rutile TiO2 (space group P42/mnm), vacancy of Ti, charge 0, spin 1, about C1 symmetry, nucleus: Ti with 6 O at 1.80 to 2.06 Å, 4.04 Å from the atom with the most spin by DD-PBE0 on HSE06 geometries (remark: the state is in doubt; the sign means little, as η is near 1) → C_Q(⁴⁷Ti) -23.5 MHz